Computed values

polar orthorhombic (Pca21) Hf0.5Zr0.5O2 with Bi on 12.5% of the cation sites and compensating vacancies on 3.12% of the O sites, fully relaxed, single Hf14Zr14Bi4O62 SQS
functional: r2SCAN+rVV10
effective coordination of O atoms: 3.2
mean O bond length: 2.139 angstrom

Al3Ti (I4/mmm, #139), Cl interstitial, ground-state configuration, 3 Al and 2 Ti around Cl, matrix Al forced out of lattice positions, Cl supplied by HCl with loss of H2
functional: r2SCAN+rVV10 on rescaled r2SCAN geometries
remark: not checked against measurements
solution energy without ZPE correction: 4.51 eV
dissolution energy with r2SCAN zero-point correction: 4.52 eV

gas-phase reaction ZnH2 + HF → ZnHF + H2
functional: CCSD(T)//PBE0-D3(BJ)
remark: not checked against measurements; the barrier from the reactants' complex may be much higher
apparent enthalpy barrier of the single step at 298 K, relative to infinitely separated reactants: 31.8 kJ/mol

*CH3N(CH)CH3 → *CH3N(C)CH3 + *H on the Al/Ni-terminated NiAl(110) facet
functional: optB88-vdW//rev-vdW-DF2
remark: not checked against measurements
reaction energy E_rxn, non-interacting separate adsorbates: 0.13 eV